Calculated properties

formula & theory & remark & Q (formation + migration) [eV] \\
\hline
germanium volume diffusion in crystalline fcc copper & DFT-PBEsol & the same calculation in r2SCAN missed its lab check & 1.88 \\